DFT results

In2Se2S [I41md], interstitial In by r²SCAN+rVV10 (remark: may include the filling of a band) => binding energy of a single interstitial In atom -0.82 eV